Calculations on atomic N adsorbed on bare bixbyite Y2O3(111) (coverage 0.52 per nm²) with r²SCAN+rVV10 yield a shortest bond from adsorbate N to surface Y of 2.35 Å and a shortest bond from adsorbate N to surface O of 1.42 Å.